DFT results

Calculations on a neutral Pt vacancy in Pt3In8Ga (Pm-3m) (24-atom cell, from the pure elements) with DFT-HSE06 (remark: doubtful: it includes the strain energy of another functional's geometry) yield a defect formation energy of 2.43 eV.
Calculations on a neutral Te monovacancy in ordered CdS₀.₇₅Te₀.₂₅ (#115) (vs. pure elements, 32 atoms/cell) with DFT-r2SCAN yield a defect formation energy of 2.72 eV.
With r2SCAN+D3(BJ)-ATM, we obtain for a neutral Zn antisite on the Hg site (site 2 of 3) in Hg₃Zn₃Se₂Te₄ (#25) (vs. pure elements, 24 atoms/cell) a defect formation energy of -0.90 eV.
Calculations on a neutral La monovacancy (13-fold site) in MgLa₂Y (#12) (vs. pure elements, 32 atoms/cell) with DFT-r2SCAN yield a defect formation energy of 1.89 eV.
With DFT-PBEsol, we obtain for a neutral Pt antisite on the Ag site in MgPtPdAg (#47) (vs. pure elements, 32 atoms/cell) a defect formation energy of -0.19 eV.
Calculations on the neutral Br self-interstitial in LiBrF₄ (#82) (vs. pure elements, 48 atoms/cell) with r2SCAN+D4 yield a defect formation energy of 2.17 eV.
Calculations on a neutral Zn monovacancy (site 1 of 3) in CdZn₃S₃Te (#8) (vs. pure elements, 32 atoms/cell) with DFT-PBEsol (remark: doubtful) yield a defect formation energy of 2.39 eV.
Calculations on a neutral Pt vacancy (12-fold site) in Pt4Si (P4/nmm) (40-atom cell, Si-rich) with DFT-r2SCAN yield a defect formation energy of 0.54 eV.
Calculations on a neutral Ge monovacancy in MnGaGe (#139) (vs. pure elements, 30 atoms/cell) with DFT-PBEsol yield a defect formation energy of 1.64 eV.
With SevenNet-l3i5 (machine-learned potential), we obtain for a neutral O monovacancy (next to 1 Cu) in YCuO₃ (#62) (vs. pure elements, 40 atoms/cell) a defect formation energy of 1.45 eV.
Calculations on a neutral Se vacancy in BaTeSe2 (C2/c) (32-atom cell, from the pure elements) with DFT-HSE06 (remark: doubtful: it includes the strain energy of another functional's geometry) yield a defect formation energy of 0.63 eV.
With DFT-PBEsol, we obtain for a neutral vanadium monovacancy (next to 4 Al and 10 V) in V₃Al (#65) (in the aluminum-rich limit, using a cell of 36 atoms) a defect formation energy of 2.26 eV.